- Sn₂Ge₄Te₅S (Pm, monoclinic): r2SCAN meta-GGA (remark: doubtful: it includes the strain energy of another functional's geometry) mixing enthalpy with respect to P21/m SnGe₂Te₃ and P21/m SnGe₂S₃ 7.301 meV/atom
- Sn₂Ge₄TeS₅ (Pm, monoclinic): vdW-DF-cx (remark: doubtful: it includes the strain energy of another functional's geometry) mixing enthalpy with respect to P21/m SnGe₂Te₃ and P21/m SnGe₂S₃ 28.32 meV/atom